At the LDA level, LaNi2Ge2 (I4/mmm) (remark: doubtful: it includes the strain energy of another functional's geometry) shows a formation energy from the elements of -0.71 eV per atom.
At the MACE-MPA-0+D3(BJ) (machine-learned potential) level, SnCO₄ (I4̄, no. 82) shows a formation energy from the elements of -1.39 eV per atom.